| Formula | Symmetry | System | Functional | Remark | Structural relaxation energy of the q = +2 state from the atomic positions of the q = +1 state [eV] | Huang–Rhys S of the final charge state +2 after a vertical transition at the geometry of charge state +1 | Effective phonon energy ħΩ in charge state +2, along the +2/+1 configuration coordinate [meV] | Structural relaxation energy of the q = +1 state from the atomic positions of the q = +2 state [eV] | Huang–Rhys S of the final charge state +1 after a vertical transition at the geometry of charge state +2 | Effective phonon energy ħΩ in charge state +1, along the +2/+1 configuration coordinate [meV] |
|---|---|---|---|---|---|---|---|---|---|---|
| HfO<sub>2</sub> (hafnia) | Pca2<sub>1</sub>, #29 | C<sub>O</sub>, O site, CN = 4 (Hf), d<sub>avg</sub> = 2.18 Å, M = 0 μB (q = +2), 1 μB (q = +1), metastable at q = +2 | HSE06 | such values missed their lab check | 1.37 | 43 | 27 | 1.44 | 43 | 29 |